First-principles data

* FeGaGe in Fddd, (010) surface, 8.5 Å film: r²SCAN γ$_{surf}$ 1.08 J m-2
* Au$_2$La$_3$Si$_4$(010) in C2/m, No. 12, 8.5 Å thick film: GGA-PBEsol γ$_{surf}$ 1.33 J m-2
* Ir$_2$TaZr(110) in P4/mmm, No. 123, 6.3 Å thick film: HSE06 (remark: doubtful: it includes the strain energy of another functional's geometry) γ$_{surf}$ 2.42 J m-2
* VCs$_2$F$_4$(100) in I4/mmm, No. 139, 8.5 Å thick film: HSE03 (remark: not the ground state; doubtful: it includes the strain energy of another functional's geometry) γ$_{surf}$ 0.33 J m-2
* Nb$_2$Ti(101) in I4/mmm, No. 139, 12.4 Å thick film: optB88-vdW (remark: doubtful: it includes the strain energy of another functional's geometry) γ$_{surf}$ 2.18 J m-2
* CoLaAs$_2$(100) in P4/nmm, No. 129, 11.7 Å thick film: GGA-PBEsol γ$_{surf}$ 1.07 J m-2
* Ga4AlN2P3 in R3m, (11-20) surface, 5.4 Å film: optB88-vdW (remark: doubtful: it includes the strain energy of another functional's geometry) γ$_{surf}$ 0.84 J m-2
* Mg6La2Ge3 in P-62m, (10-10) surface, 21.3 Å film: r2SCAN+SOC (remark: doubtful: it includes the strain energy of another functional's geometry) γ$_{surf}$ 1.02 J m-2
* Rb$_2$SiH$_5$F(100) in I4mm, No. 107, 8.6 Å thick film: HSE06 γ$_{surf}$ 0.19 J m-2
* Al$_2$ZrSi(100) in I4/mmm, No. 139, 3.8 Å thick film: r2SCAN+rVV10 (remark: doubtful: it includes the strain energy of another functional's geometry) γ$_{surf}$ 1.93 J m-2
* BiOsSe(100) in P2$_1$/c, No. 14, 12.0 Å thick film: GGA-PBEsol γ$_{surf}$ 1.15 J m-2
* Ni$_4$Co$_2$Zr(101) in I4/mmm, No. 139, 11.0 Å thick film: HSE06 (remark: doubtful: it includes the strain energy of another functional's geometry) γ$_{surf}$ 1.60 J m-2
* NbHf$_2$CN$_2$(110) in I4mm, No. 107, 4.5 Å thick film: r²SCAN γ$_{surf}$ 1.66 J m-2
* Ba$_2$SeTe(110) in P4/mmm, No. 123, 10.1 Å thick film: HSE06 γ$_{surf}$ 0.26 J m-2
* YZrP2 in R-3m, (10-10) surface, 11.0 Å film: SOGGA (remark: doubtful: it includes the strain energy of another functional's geometry) γ$_{surf}$ 2.10 J m-2
* Ba$_4$SbBr$_5$(110) in C2/m, No. 12, 19.0 Å thick film: r2SCAN+D3(BJ) γ$_{surf}$ 0.40 J m-2
* CoRu$_4$Mo(11$\bar{2}$0) in P$\bar{6}$m2, No. 187, 4.0 Å thick film: HSE06 (remark: doubtful: it includes the strain energy of another functional's geometry) γ$_{surf}$ 2.63 J m-2
* Hf2TiMoSi2 in P21/m, (010) surface, 10.5 Å film: HSE06 (remark: doubtful: it includes the strain energy of another functional's geometry) γ$_{surf}$ 2.61 J m-2
* MgCu2In2S5 in Cm, (010) surface, 5.9 Å film: PET-MAD-S 1.6 (machine-learned potential) γ$_{surf}$ 0.66 J m-2
* ZnCoRhTi(110) in F$\bar{4}$3m, No. 216, 10.4 Å thick film: HISS (remark: doubtful: it includes the strain energy of another functional's geometry) γ$_{surf}$ 2.65 J m-2
* Y$_2$CaTe$_3$(11$\bar{2}$0) in P$\bar{3}$m1, No. 164, 6.5 Å thick film: SevenNet-0 (machine-learned potential) γ$_{surf}$ 0.43 J m-2
* TaHf$_2$C$_2$N(11$\bar{2}$0) in P3m1, No. 156, 9.6 Å thick film: LDA (VWN) (remark: doubtful: it includes the strain energy of another functional's geometry) γ$_{surf}$ 3.55 J m-2
* delafossite AlCuO$_2$(11$\bar{2}$0) in R$\bar{3}$m, No. 166, 5.7 Å thick film: GGA-PBEsol γ$_{surf}$ 1.40 J m-2
* Al$_9$NbTi$_2$(001) in Immm, No. 71, 5.7 Å thick film: PET-MAD-S 1.6 (machine-learned potential) γ$_{surf}$ 1.89 J m-2
* WFe2Al in P4/mmm, (110) surface, 8.1 Å film: HSE06 (remark: doubtful: it includes the strain energy of another functional's geometry) γ$_{surf}$ 2.67 J m-2
* Pd2AgZn6 in P-62m, (10-10) surface, 6.4 Å film: SevenNet-0 (machine-learned potential) γ$_{surf}$ 0.99 J m-2
* Mn$_2$Ge(10$\bar{1}$0) in P6$_3$/mmc, No. 194, 7.1 Å thick film: HSE06 (remark: doubtful: it includes the strain energy of another functional's geometry) γ$_{surf}$ 0.70 J m-2
* Ca3InO in P63/mmc, (11-20) surface, 6.8 Å film: MACE-MPA-0 (machine-learned potential) γ$_{surf}$ 0.69 J m-2
* Rh$_3$La$_2$Ge(10$\bar{1}$0) in P6$_3$/mmc, No. 194, 4.9 Å thick film: rev-vdW-DF2 (remark: doubtful: it includes the strain energy of another functional's geometry) γ$_{surf}$ 1.40 J m-2
* C40 VSi$_2$(11$\bar{2}$0), 9.8 Å thick film: GGA-PBEsol γ$_{surf}$ 2.51 J m-2
* Ga$_2$Mg(0001) in P6$_3$/mmc, No. 194, 6.8 Å thick film: optB86b-vdW (remark: doubtful: it includes the strain energy of another functional's geometry) γ$_{surf}$ 1.29 J m-2
* Co$_4$RhTi$_5$(110) in P4/mmm, No. 123, 8.3 Å thick film: BEEF-vdW (remark: doubtful: it includes the strain energy of another functional's geometry) γ$_{surf}$ 1.87 J m-2